Computed values

tetragonal In2Pd [I4/mcm]
functional: HSE
lowest ω_opt(Γ) (< 0 if imaginary): 77.63 cm^-1

tetragonal PtZrHf2 [P4/mmm]
functional: GGA-PBEsol
orientation-averaged ρλ product: 11.91 10⁻¹⁶ Ω m²
ρ_0λ within the basal plane: 10.69 10⁻¹⁶ Ω m²
product of resistivity and electron mean free path along the c direction: 15.44 10⁻¹⁶ Ω m²
VRH Poisson's ratio: 0.309
longitudinal sound speed in the polycrystalline material: 4.003 km s⁻¹
polycrystalline transverse sound velocity: 2.103 km s⁻¹

monoclinic GaAlSc6Si4 [C2/m]
functional: optB86b-vdW
remark: doubtful: it includes the strain energy of another functional's geometry
ΔH_f: -0.72 eV/atom

orthorhombic Pd5RuGeSi2 [Amm2]
functional: SOGGA11
ΔH_f: -0.52 eV/atom